{"formula": "LiCuFe4O8", "sg": "C2/m", "xc": "DFT-r2SCAN", "density [g/cm³]": 4.98, "energy above competing phases [meV/atom]": 15, "cohesive energy [eV/atom]": 4.92, "states at Fermi level [per eV per atom]": 0.08}
{"formula": "NaIO2F2", "sg": "#63", "xc": "DFT-PBE", "density [g/cm³]": 3.64, "energy above competing phases [meV/atom]": -80, "cohesive energy [eV/atom]": 3.24}
{"formula": "Rb3AuO", "sg": "Cmcm", "xc": "DFT-r2SCAN", "density [g/cm³]": 4.84, "energy above competing phases [meV/atom]": 8, "cohesive energy [eV/atom]": 2.46}
{"formula": "SrMnSbAs", "sg": "Imm2", "xc": "r²SCAN+rVV10", "density [g/cm³]": 5.56, "cohesive energy [eV/atom]": 3.70, "states at Fermi level [per eV per atom]": 0.029}
{"formula": "half-Heusler MgPdSb", "sg": "F-43m", "xc": "DFT-PBE", "density [g/cm³]": 6.54, "energy above competing phases [meV/atom]": -111, "cohesive energy [eV/atom]": 3.25, "states at Fermi level [per eV per atom]": 0.43}
{"formula": "Mn2RhPd", "sg": "#225", "xc": "DFT-PBE", "density [g/cm³]": 9.13, "energy above competing phases [meV/atom]": 99, "cohesive energy [eV/atom]": 4.48, "states at Fermi level [per eV per atom]": 0.34}
{"formula": "Li4Ni3Fe4O11", "sg": "I4mm", "xc": "r²SCAN+U", "density [g/cm³]": 5.16, "energy above competing phases [meV/atom]": 82, "states at Fermi level [per eV per atom]": 0.10}
{"formula": "CsCoHfI7", "sg": "#160", "xc": "DFT-PBE", "density [g/cm³]": 4.78, "energy above competing phases [meV/atom]": 74, "cohesive energy [eV/atom]": 2.89}